Q: What does ωB97M-V/SMD//B3LYP-D4 give for the first transition state in the aqueous cleavage of the Si-B bond of SiH2(OH)-BH3⁻ (a cluster model of boron-doped silicon) by HF2⁻ with NH4⁺ (3 further explicit waters, etchant at 1 mol/L, its parts already together, direct path with no adduct; at this point: H transfer)?
A: The Wiberg bond index of the Si–B bond to the leaving group is 0.94, the intrinsic atomic orbital partial charge on the central silicon atom is 1.00 e and the IAO charge q(B) of the leaving atom is -0.60 e.

Q: What does ωB97M-V/SMD//B3LYP-D4 give for the first transition state in the aqueous cleavage of the Si-B bond of SiF3-BH3⁻ (a cluster model of boron-doped silicon) by water (3 further explicit waters, in pure water, associative path; at this point: Si-O forms and 2 H transfers)?
A: The Wiberg bond index of the Si–B bond to the leaving group is 0.94, the intrinsic atomic orbital partial charge on the central silicon atom is 1.69 e, the IAO charge q(B) of the leaving atom is -0.84 e and the forming-bond Si–O Wiberg index is 0.51.